DFT results

Calculations on an N vacancy near the Si3N4/Al0.25Ga0.75N interface, polar faces of Al0.25Ga0.75N (3.9 Å into the Al0.25Ga0.75N from interface 1, the metal face, (0001), of Al0.25Ga0.75N against Si3N4, at a site bonded to 4 Ga) with TASK (remark: one site in one model; shallow levels aren't counted) yield a stable defect charge at E_F − E_V = 0, with E_V that of Al0.25Ga0.75N of 3 e and a q(E_F = E_CBM), Al0.25Ga0.75N of -1 e.
Calculations on a Ga vacancy near the interface of SiO2 on the polar faces of Al0.25Ga0.75N (1.2 Å into the Al0.25Ga0.75N from interface 2, the N face, (000-1), of Al0.25Ga0.75N against SiO2, at a site bonded to 4 N) with r²SCAN (remark: one site in one model; shallow levels aren't counted; the defect moves or rebonds away from this site; includes a wider rearrangement of the stack) yield a stable defect charge at E_F − E_V = 0, with E_V that of Al0.25Ga0.75N of 3 e and a q(E_F = E_CBM), Al0.25Ga0.75N of -3 e.